DFT results

| Compound | Case | Functional | Remark | Most-elongated Ti-Ti bond distance at a strain of 0% [angstrom] | Maximum void radius (center to nearest nucleus) at 0% strain [angstrom] |
|---|---|---|---|---|---|
| (11-21)[1-100] symmetric tilt grain boundary in hcp Ti | uniaxial tension normal to the boundary at 0 K, in-plane lattice fixed, 36-site bicrystal, narrowest width 5.1 Å, boundary spacing 13 Å, 520 eV plane-wave cutoff, strain relative to the clean bicrystal's length | r²SCAN | a lower structure of the boundary may exist; the cell's two boundaries interact | 2.87 | 2.0 |